First-principles data

| compound | functional | remark | vacuum work function of the electrode cleaved from the insulator [eV] | unrelaxed work of separation [J/m2] |
|---|---|---|---|---|
| a-ZrO₂–crystalline Ti₃ScN₄ interface, interfacial oxygen 2 nm⁻² | r2SCAN meta-GGA | a learned potential made the glass | 4.506 | 3.723 |
| a-ZrO₂–crystalline TaYN₂ interface | r2SCAN meta-GGA | a learned potential made the glass | 3.063 | 2.810 |